According to DFT (PBEsol), a neutral titanium interstitial in Hf3TiO8 (space group P-43m, cubic) (24-atom simulation cell, with respect to the elemental phases) has a formation energy E_f of 1.56 eV.

According to PET-OMat-S (machine-learned potential), Cu2GeSSe2 (space group Cmc2_1, orthorhombic) has a GH of 26.71 GPa, a Young's modulus E in the Hill approximation of 70.22 GPa, a Poisson's ratio (Voigt–Reuss–Hill average) of 0.315, an aggregate compressional wave velocity VP of 4.388 km s⁻¹, a shear sound speed (polycrystalline) of 2.283 km s⁻¹ and a Debye temperature from elastic constants of 275.5 K.

According to DFT (PBEsol), the MgSc6Ir5(001) surface (space group Immm, orthorhombic) (slab thickness = 13.7 Å) has a D(E) averaged from about 0.2 eV below to about 0.2 eV above EF of 0.632 states/eV per atom.

At the HSE03+SOC level, the Zr2MoAu(110) surface (space group P4/mmm, tetragonal) (slab thickness = 4.8 Å) shows a vacuum work function of 3.97 eV.

At the r²SCAN+SOC level, indium replacing magnesium in Mg4YPt2 (space group P4_2/mnm, tetragonal) (substituted fraction x = 1/32) (remark: doubtful: it includes the strain energy of another functional's geometry) shows an energy of substitution of -0.21 eV.

At the r²SCAN+D4 level, silver replacing bismuth (site 2 of 3) in nevskite (BiSe) (substituted fraction x = 1/18) (remark: doubtful) shows an energy of substitution of 0.83 eV.

According to DFT (r2SCAN), the (100) surface of TaB (space group Cmcm) (9.8 Å film) has a D(E) averaged from about 0.2 eV below to about 0.2 eV above EF of 0.452 states/eV per atom.

According to DFT (LDA), Ag4CuIn (space group P3m1, trigonal) has a D(E) averaged from about 0.4 eV below to about 0.4 eV above EF of 0.275 states/eV per atom.

At the r²SCAN+D3(BJ)-ATM level, a neutral vacancy on the copper sublattice in Pd6AuCu2Sn3 (space group Pmmm, orthorhombic) (simulation box of 24 atoms) shows a D(E) averaged from about 0.4 eV below to about 0.4 eV above EF of 0.379 states/eV per atom.

According to HSEsol, the YNi2CuGa4(11-20) surface (space group R-3m, rhombohedral) (slab thickness = 6.1 Å) has a computed VBM–CBM gap of 0.00 eV.

According to DFT (PBEsol), a neutral vacancy on the arsenic sublattice (site 1 of 7) in InGa5AlAs7 (space group R3m, rhombohedral) (42-atom simulation cell, with respect to the elemental phases) (remark: doubtful: the cells may differ in a second way, such as a distortion that only some of them made, so their differences needn't come from the stated change) has a formation energy E_f of 3.06 eV.

At the hybrid DFT (HSE06) level, a neutral vacancy on the hafnium sublattice in HfAuAl (space group P31m, trigonal) (simulation box of 27 atoms) shows a D(E) averaged from about 0.4 eV below to about 0.4 eV above EF of 0.313 states/eV per atom.

At the DFT (r2SCAN) level, Y3Ge2Si2 (space group C2/m, monoclinic) shows a D(E) averaged from about 0.2 eV below to about 0.2 eV above EF of 0.418 states/eV per atom.

According to DFT (PBEsol), NbMo5Pt2 (space group P-4m2, tetragonal) has a V/N of 15.5 Å^3/atom.

According to PET-OMAD-S (machine-learned potential), Pb substituting for Al in SrScPd2Al (space group I-4m2) (1 in 5) has an energy of substitution of 0.47 eV.

At the rev-vdW-DF2 level, the Mg2PdAu6(010) surface (space group C2/m, monoclinic) (slab thickness = 7.9 Å) (remark: doubtful: it includes the strain energy of another functional's geometry) shows a γ_surf of 1.38 J/m2.